compound; space group; system; functional; median free path of the heat carriers [nm]; median velocity of the phonons responsible for heat conduction [km/s]; median relaxation time τ of the heat carriers [ps]
rhombohedral Ba₆Nb₄O₁₈Sn; R3̄m; calculated at 300 K; r²SCAN; 26; 2.7; 9.0
tetragonal Al₂S₄Zn; I4̄; calculated at 300 K; r²SCAN; 180; 3.3; 45